{"compound": "CaZn15Si8O32", "space_group": "P1", "method": "r²SCANh", "calculated band gap [eV]": 4.42}